First-principles data

Ba4(CN2)N2 (Pnma, orthorhombic) by r2SCAN → net magnetization 0.00 μB/atom